DFT results

1. polar orthorhombic hafnia (space group Pca21, No. 29), (Mg_Hf–Ti_Hf) defect complex, charge -1, spin 1/2, about C1 symmetry, nucleus: O with 1 Mg at 2.08 Å and 2 Hf at 2.24 to 2.25 Å, with the most spin: DD-PBE0 on HSE06 geometries (remark: this charge is never the stable one; the electron may be partly the host's own) ¹⁷O A_iso -44.6 MHz, electron–nuclear dipolar coupling constant T for ¹⁷O (A∥ = A_iso + 2T) -124 MHz, e²qQ/h for ¹⁷O -14.1 MHz, spin-up minus spin-down electron count in the atom's Voronoi cell 0.827 electrons